DFT results

Compound	Symmetry	Theory	Speed of sound (shear waves, polycrystal) [km/s]	θ_D from the mean sound velocity [K]
Sc6GeTe2S3	C2	PET-OMat-S (machine-learned potential)	3.032	363.6